Simulation summary

| Formula | System | Functional | Remark | Enthalpy at 298 K relative to the separated reactants [kJ/mol] |
|---|---|---|---|---|
| the reactant complex of the gas-phase abstraction Ir(MeCp)(chd) + O → Ir(cyclo[C(CH2)CHCHCHCH])(chd) + OH | triplet; chd: 1,3-cyclohexadiene | PBE0-D3(BJ)//ωB97X-D3(BJ) | not checked against measurements | -139.1 |
| reactant complex of the gas-phase reaction H2O + Si(OH)3(Si(OH)3) → SiH(OH)3 + Si(OH)4 | singlet; second reactant: a molecular model of an oxygen vacancy, which is an Si-Si bond; surface modeled: silica | r²SCAN-D4//ωB97X-D3(BJ) | not checked against measurements | -42.1 |
| the reactant complex of the gas-phase abstraction Ru(C6H6)(chd) + H → Ru(cyclo[CH2CHCHCHCHCH])(C6H6) + H2 | doublet; chd: 1,3-cyclohexadiene | ωB97M-V//ωB97X-D3(BJ) | not checked against measurements | -77.1 |
| pre-reactive complex for WCl5 + cyclo-(OSiH2OSiH2) → W(OSiH2OSiH2Cl)Cl4 (gas phase) | doublet; second reactant: a molecular model of a siloxane ring of two Si; surface modeled: silica | r²SCAN-D4//ωB97X-D3(BJ) | not checked against measurements; strong spin-orbit coupling is left out | -91.2 |
| reactant-side complex (gas-phase insertion, RhCl(PF3)2 + SiH2 → Rh(SiH2Cl)(PF3)2) | singlet | ωB97M-V//ωB97X-D3(BJ) | not checked against measurements | -221.8 |
| the reactant complex of the gas-phase protolysis TiF4 + (CH3)2NNH2 → Ti(CH3N(CH3)NH)F3 + HF | singlet | ωB97M-V//ωB97X-D3(BJ) | not checked against measurements | -87.6 |
| post-reactive complex in the gas-phase abstraction reaction of MoOCl3 with SiH3 to give MoOCl2 and SiH3Cl | triplet | PW6B95-D3(BJ)//ωB97X-D3(BJ) | not checked against measurements | -155.0 |
| reactant-side complex (gas-phase insertion, TaI5 + SiCl2 → Ta(SiCl2I)I4) | singlet | PBE0-D3(BJ)//ωB97X-D3(BJ) | not checked against measurements | -66.0 |
| reactant complex of the gas-phase abstraction Ru(C2H5)Cp(CO)2 + NH2 → Ru(CH3CH)Cp(CO)2 + NH3 | doublet | PBE0-D3(BJ)//ωB97X-D3(BJ) | not checked against measurements | -10.9 |
| the reactant complex of the gas-phase reaction CH3CH2OH + Si(OH)(OSiH3)3 → H2O + Si(OSiH3)3(OCH2CH3) | singlet; second reactant: a molecular model of a lone silanol; surface modeled: silica | PW6B95-D3(BJ)//ωB97X-D3(BJ) | not checked against measurements | -35.3 |
| intermediate in the gas-phase formation of Ga(CH3)2Cl and Al(CH3)Cl2 from Ga(CH3)3 and AlCl3 via ligand exchange | singlet, with both the old and the new bonds | PW6B95-D3(BJ)//ωB97X-D3(BJ) | not checked against measurements | -101.6 |
| reactant complex for the gas-phase reaction of MoOF4 with Si(NH2)(OSiH3)3 to form Mo(OSi(OSiH3)3)(NH2)F4 | singlet; second reactant: a molecular model of an amino group on oxide; surface modeled: silicon oxynitride | PBE0-D3(BJ)//ωB97X-D3(BJ) | not checked against measurements | -49.4 |
| intermediate of the gas-phase ligand exchange Co(tmeda)Cl2 + BH3 → CoH(tmeda)Cl + BH2Cl | quartet, with both the old and the new bonds; tmeda: tetramethylethylenediamine | PW6B95-D3(BJ)//ωB97X-D3(BJ) | not checked against measurements | -81.5 |
| exit-channel complex of the gas-phase PtCl2(CO)2 + AlI3 → PtClI(CO)2 + AlClI2 ligand exchange | singlet | PBE0-D3(BJ)//ωB97X-D3(BJ) | not checked against measurements | -137.7 |
| reactant complex of the gas-phase ligand exchange Al(CH3CH(CH3)O)(CH3)2 + AlCl3 → Al(CH3)2Cl + Al(CH3CH(CH3)O)Cl2 | singlet | PW6B95-D3(BJ)//ωB97X-D3(BJ) | not checked against measurements | -122.0 |
| the reactant complex of the gas-phase addition RuOF4 + NH3 → Ru(NH2)(OH)F4 | singlet | r²SCAN-D4//ωB97X-D3(BJ) | not checked against measurements | -98.7 |
| the reactant complex of the gas-phase protolysis RhCl(CO)2 + CH3OH → Rh(CH3O)(CO)2 + HCl | singlet | ωB97M-V//ωB97X-D3(BJ) | not checked against measurements | -118.3 |
| intermediate in the gas-phase formation of RhH(CO)2 and BH2Cl from RhCl(CO)2 and BH3 via ligand exchange | singlet, with both the old and the new bonds | r²SCAN-D4//ωB97X-D3(BJ) | not checked against measurements | -178.8 |
| product complex of the gas-phase reaction Hf(MeCp)2(CH3)2 + HOSiH2OSiH2OH → Hf(OSiH2OSiH2OH)(MeCp)(CH3)2 + MeCpH | singlet; second reactant: a molecular model of a pair of neighbouring silanols; surface modeled: silica; MeCpH: 1-methylcyclopentadiene | PBE0-D3(BJ)//ωB97X-D3(BJ) | not checked against measurements | -53.7 |
| pre-reactive complex for gas-phase ligand exchange between Al(CH3)2Cl and SiH3N(CH3)2 to give Al(N(CH3)2)(CH3)Cl and SiH3CH3 | singlet | r²SCAN-D4//ωB97X-D3(BJ) | not checked against measurements | -109.3 |
| pre-reactive complex for gas-phase ligand exchange between NbF5 and SiH3N(CH3)2 to give Nb(N(CH3)2)F4 and SiH3F | singlet | ωB97M-V//ωB97X-D3(BJ) | not checked against measurements | -110.6 |
| reactant complex of the gas-phase ligand exchange Nb((CH3)3CN)(N(CH3)2)3 + AlH3 → NbH((CH3)3CN)(N(CH3)2)2 + AlH2(N(CH3)2) | singlet | PBE0-D3(BJ)//ωB97X-D3(BJ) | not checked against measurements | -161.2 |
| reactant complex of the gas-phase abstraction Ru(EtCp)(dmpd) + CH3 → Ru(CH3C(CH2)CHC(CH2)CH2)(EtCp) + CH4 | doublet; dmpd: 2,4-dimethylpentadienyl | PBE0-D3(BJ)//ωB97X-D3(BJ) | not checked against measurements | -17.9 |
| reactant complex of the gas-phase ligand exchange Ru(C2H5)Cp(CO)2 + AlCl3 → RuCpCl(CO)2 + Al(C2H5)Cl2 | singlet | PBE0-D3(BJ)//ωB97X-D3(BJ) | not checked against measurements | -63.1 |
| reactant-side complex (gas-phase insertion, Al(CH3)2Cl + SiCl2 → Al(SiCl3)(CH3)2) | singlet | r²SCAN-D4//ωB97X-D3(BJ) | not checked against measurements | -86.0 |
| precursor complex for gas-phase conversion of HfCl4 and Si(OSiH3)3 into HfCl3 and SiCl(OSiH3)3 | doublet; second reactant: a molecular model of an E′ centre, which is a threefold Si with an unpaired electron; surface modeled: silica | PBE0-D3(BJ)//ωB97X-D3(BJ) | not checked against measurements; strong spin-orbit coupling is left out | -53.8 |
| exit-channel complex of the gas-phase TiF4 + AlH3 → TiHF3 + AlH2F ligand exchange | singlet | ωB97M-V//ωB97X-D3(BJ) | not checked against measurements | -112.1 |
| reaction intermediate of IrCl(CO)3(g) + SiH4(g) → Ir(SiH3)(CO)3(g) + HCl(g) | singlet, whose only reacting bonds are the old Ir-Cl and the new Ir-Si | PBE0-D3(BJ)//ωB97X-D3(BJ) | not checked against measurements | -55.1 |
| the reactant complex of the gas-phase protolysis Ga(CH3)3 + H2O2 → Ga(CH3)2(OOH) + CH4 | singlet | PBE0-D3(BJ)//ωB97X-D3(BJ) | not checked against measurements | -38.7 |
| reactant complex of the gas-phase reaction CoCp(CO) + Si(OH)(CH3)(OSiH3)2 → CoH(OSi(CH3)(OSiH3)2)Cp(CO) | triplet; second reactant: a molecular model of a silanol beside a methyl; surface modeled: a low-k organosilicate | ωB97M-V//ωB97X-D3(BJ) | not checked against measurements | -44.3 |
| reactant complex of the gas-phase oxidative addition Ir(acac) + CH3OH → IrH(CH3O)(acac) | singlet; acac: acetylacetonate | ωB97M-V//ωB97X-D3(BJ) | not checked against measurements | -119.4 |
| initial complex formed between Al(CH3)3 and CH3OH in the gas phase before protolytic cleavage to Al(CH3O)(CH3)2 and CH4 | singlet | PW6B95-D3(BJ)//ωB97X-D3(BJ) | not checked against measurements | -75.8 |